DFT results

crystal & system & method & remark & reaction energy between isolated reactants and isolated products [eV] \\
\hline
amorphous SiO2 with 4.1 OH per nm² & reaction [C2H2N3]* + Ru(EtCp)2 → EtCp* + [C2H2N3]Ru(EtCp) (Ru(EtCp)2 = bis(ethylcyclopentadienyl)ruthenium) at a full inhibitor layer of 1,2,4-triazole (bound by triazole + OH* → C2H2N3* + H2O; 3.4 per nm²), 1.45 nm² cell & HSE06-D3(BJ)//r2SCAN+rVV10 & not checked against measurements; one patch of a glass that a learned potential made; the slab has a lower form & 2.39 \\